At the v2-sregTM level, the (110) surface of Ba8ZnGa2 (C2/m) (11.0 Å film) shows a work function of 2.33 eV.
At the HSE03 level, the (100) surface plane of Cs2CaCl2I2 (I4/mmm) (slab thickness = 13.5 Å) shows an ionization energy of 5.84 eV.
According to r²SCAN, the (101) surface plane of Ti2Co2Pd (P4/mbm) (slab thickness = 6.6 Å) has a surface energy of 2.29 J/m².
At the LDA level, Zn substituting for Ge in VMo4GeSi2 (C2/c) (1 in 4) (remark: doubtful: it includes the strain energy of another functional's geometry) shows a substitution energy of -0.14 eV.
According to HSE06, Na2AgTlF6 (R3) (remark: doubtful) has a calculated widest gap near the Fermi level of 3.054 eV.
According to HSE06, the (101) surface plane of Nb5Cr4Fe (P4/mmm) (slab thickness = 9.0 Å) has a density of states within about 0.2 eV of the Fermi level of 0.566 states/eV per atom, a spin polarisation near the Fermi level of -28.83 % and a largest spin moment on one atom of 3.826 μB.
At the PBEsol level, a neutral Bi vacancy in InSnBi (P3m1) (27-atom cell) shows a mean outward shift of the defect site's first shell of neighbours of -0.090 Å and a largest shift of a host atom of 0.192 Å.
According to LDA, neutral F(i) in Ga3Al2BAs6 (P3m1) (supercell size: 48 atoms) (remark: doubtful) has a net spin moment of the cell of 0.111 μB and a largest spin moment on one atom of 0.059 μB.
At the optPBE-vdW level, Se(Cl) in PbFCl-type calcium hydride chloride (P4/nmm) (substitution level 1/16) shows a net spin moment of the cell of 0.999 μB and a largest spin moment on one atom of 0.405 μB.
According to WC, the (110) surface plane of CoNiAs (F-43m) (slab thickness = 9.5 Å) has a density of states within about 0.2 eV of the Fermi level of 0.695 states/eV per atom.
At the r²SCAN level, neutral In(Ag) (site 1 of 3) in Sr2Ag4In3Al (P-4m2) (30-atom simulation cell, with respect to the elemental phases) shows a formation energy of -0.41 eV.
According to HSE06, Zn4SiGeO8 (I-4) has a median energy of the optical transitions of 12.77 eV and an energy of mixing from Zn2SiO4 and Zn2GeO4 in the I-42d structure of 3.521 meV/atom.
According to PBEsol, the (10-10) surface plane of CrPdAs (P-62m) (slab thickness = 22.4 Å) has a density of states within about 0.2 eV of the Fermi level of 0.499 states/eV per atom, a spin polarisation near the Fermi level of 21.59 % and a largest spin moment on one atom of 3.380 μB.
At the HSEsol level, the (001) surface of Sc2InN3 (Cmcm) (4.5 Å film) shows a calculated smallest direct gap of 2.492 eV.
At the GFN1-xTB (tight binding) level, Au substituting for Nb (12-fold site) in Nb5Se4 (I4/m) (1 in 15) (remark: doubtful: it relaxed to a cell whose proportions differ from the given one's by over 8%) shows a density of states within about 0.4 eV of the Fermi level of 1.414 states/eV per atom.
At the LDA level, Ca2SiGeO6 (Fm-3m) shows a transverse speed of sound in a polycrystal of 5.587 km/s and an elastic Debye temperature of 870.5 K.
At the AM05 level, neutral V(Sn) (site 3 of 3) in AuCu6Sn5 (P-6m2) (supercell size: 36 atoms) shows a density of states within about 0.4 eV of the Fermi level of 0.365 states/eV per atom.
At the PBEsol level, the (0001) surface plane of Ca2Pd6Si (R-3m) (slab thickness = 20.2 Å) shows a density of states within about 0.2 eV of the Fermi level of 0.306 states/eV per atom.
According to TASK, neutral V(I) in Cs2ZrBr5I (I4mm) (supercell size: 36 atoms) has a net spin moment of the cell of 0.993 μB and a largest spin moment on one atom of 0.597 μB.
According to r²SCAN, Al(Ga) (12-fold site) in SrCoGa5 (P4/mmm) (substitution level 1/20) has a substitution energy of 0.32 eV.
According to PBEsol, a (101)-oriented film of CaCu4Zn4 (approximately 11 Å thick, indexed in the ordered unit cell, with Li on the outermost Cu sites) has a mean distance to the nearest neighbour of 2.468 Å, a height between the outermost atoms of 11.33 Å and a distance from a replaced site to the nearest atom of the rest of the film of 2.528 Å.
At the r²SCAN+SOC level, Y4Ir7Ge6 (Im-3m) shows a density of states within about 0.4 eV of the Fermi level of 0.364 states/eV per atom.
At the MACE-MPA-0 (machine-learned potential) level, AgAlSiSe4 (I-4) shows a bulk modulus of 33 GPa.
According to optB88-vdW, neutral Ta(Ti) in Ti2TaB6 (P-31m) (54-atom simulation cell, with respect to the elemental phases) (remark: doubtful: it includes the strain energy of another functional's geometry) has a formation energy of 1.25 eV.